DFT results

Compound & Space group & Case & Functional & Remark & Result \\
\hline
RbTi2Br9 & P2/c & Al atom occupying a Ti lattice site & r2SCAN+rVV10 with HSE06 band edges & further charges may be stable & transition level above valence band (0/-1) 1.23 eV; transition level below conduction band (0/-1) 1.46 eV \\
Cu2HgSiSe3S & Cm & P atom occupying a Si lattice site & HSE & - & transition level above valence band (+1/0) 1.08 eV; transition level below conduction band (+1/0) 0.00 eV \\
Ba3Zr2O7 & I4/mmm & Mn atom occupying a Zr lattice site & r2SCAN with HSE06 band edges & further charges may be stable & transition level above valence band (+1/0) 0.73 eV; transition level below conduction band (+1/0) 3.96 eV; transition level above valence band (0/-1) 2.80 eV; transition level below conduction band (0/-1) 1.89 eV; transition level above valence band (-1/-2) 3.48 eV; transition level below conduction band (-1/-2) 1.21 eV \\
Y3ScO6 & Cmc2_1 & missing Y atom, 8b (0.2, 0.39, 0.05) & r2SCAN with HSE06 band edges & - & transition level above valence band (-1/-3) 1.90 eV; transition level below conduction band (-1/-3) 3.50 eV \\
germanium nitride (Ge3N4) & P31c & N on the Ge site, on the 6c site with fractional coordinates (0.08, 0.51, 0) & DD-RSH-CAM & further charges may be stable & transition level above valence band (+1/0) 1.01 eV; transition level below conduction band (+1/0) 3.51 eV; transition level above valence band (0/-1) 3.27 eV; transition level below conduction band (0/-1) 1.26 eV \\
Al4SnSe7 & Pc & Se on Al's site, site 2a at 0 0.06 0 & r2SCAN+rVV10 with HSE06 band edges & - & transition level above valence band (-1/-3) 2.07 eV; transition level below conduction band (-1/-3) 1.14 eV \\
LaSb5O12 & R-3m & S on O's site, site 18h at 0.13 0.87 0.72 & r2SCAN with HSE06 band edges & further charges may be stable & transition level above valence band (+4/0) 1.27 eV; transition level below conduction band (+4/0) 3.43 eV \\
bixbyite In2O3 & Ia-3 & Na on In's site, site 24d at 0.28 0 0.25 & HSE & further charges may be stable & transition level above valence band (+2/+1) 0.14 eV; transition level below conduction band (+2/+1) 2.45 eV; transition level above valence band (+1/0) 1.12 eV; transition level below conduction band (+1/0) 1.48 eV; transition level above valence band (0/-2) 1.56 eV; transition level below conduction band (0/-2) 1.03 eV \\